Computed values

Formula & Space group & System & Theory & Remark & Result \\
\hline
K2GeF6 & P-3m1 & K vacancy & r2SCAN with HSE06 band edges & further charges may be stable & ZPL position for electron capture by a center of charge 0 6.21 eV; structural relaxation energy after a defect of charge 0 captures an electron 2.45 eV; average vibrational quantum for electron capture by a centre of charge 0 36 meV; lower-bound estimate of the Huang–Rhys parameter S for electron trapping in charge state 0 68.4; classical energy barrier to non-radiative electron capture by the defect in charge state 0 1.44 eV; photoluminescence peak energy for radiative recombination of a conduction-band electron with the defect in charge state 0 3.76 eV \\
monoclinic HfO$_{2}$ & P2$_{1}$/c, #14 & calcium substitutional on hafnium paired with a lutetium substitutional on hafnium & PBE0 & the host may rearrange around Ca_Hf–Lu_Hf(+1); the host may rearrange around Ca_Hf(0) & pair binding energy ((Ca$_{Hf}$–Lu$_{Hf}$)$^{+}$ formed from Ca$_{Hf}^{0}$ + Lu$_{Hf}^{+}$, positive = bound) 0.87 eV \\
Ca2AgBiS4 & Fmm2 & V on Ca's site, in the growth that favours it most & r2SCAN with HSE06 band edges & - & E$_{f}$(q = +3, E$_{F}$ = E$_{VBM}$) 0.61 eV; E$_{f}$(q = +2, E$_{F}$ = E$_{VBM}$) 0.31 eV; E$_{f}$(q = +1, E$_{F}$ = E$_{VBM}$) 0.42 eV; E$_{f}$(q = 0, E$_{F}$ = E$_{VBM}$) 0.93 eV; E$_{f}$(q = -1, E$_{F}$ = E$_{VBM}$) 2.79 eV \\
AgCuCdSiS$_{4}$ & I-4, #82 & copper-site vacancy & hybrid DFT (HSE06) & - & acceptor ionization energy (0/-) 0.15 eV; transition level ε(0/-) measured down from the CBM 1.97 eV \\
AlGeS & R-3m, #166 & - & r2SCAN+rVV10 & - & minimum Al–S interatomic distance 2.36 Å; smallest germanium–germanium separation d$_{min}$ 2.37 Å \\
Ca$_{2}$MnTa$_{2}$O$_{8}$ & C2/c, #15 & (001) slab, terminated by a half-occupied layer of O over 2 O, O, Ca$_{2}$MnTa$_{2}$, O, 2 O, 2 O and 2 O, from the bulk band edges & r2SCAN+U & - & ionization potential (IP) 5.9 eV \\
Ga0.875Fe0.125P & F-43m & random alloy & hybrid DFT (HSE06) & HSE06's gap comes out narrower than the semilocal one, so one of them is wrong & theoretical band gap 0.0 eV \\
CdGaON & Pca21 & Ga vacancy & r2SCAN with HSE06 band edges & - & photoluminescence linewidth at room temperature for recombination of a valence-band hole with the defect in charge state +1 0.42 eV \\